According to DD-PBE0 on HSE06 geometries, a complex of substitutional Hf on the La site and substitutional Zr on the La site (Hf_La–Zr_La) in hexagonal La2O3 (charge +1, spin 1/2, about Cs symmetry, nucleus: La with 7 O at 2.39 to 2.65 Å, 4.0 Å from the atom with the most spin, mean of 2 alike) (remark: this charge is never the stable one; the isotropic part lacks core polarization) has an isotropic ¹³⁹La hyperfine coupling a of 19.5 MHz and an axial ¹³⁹La hyperfine coupling b (A∥ = a + 2b) of 0.49 MHz.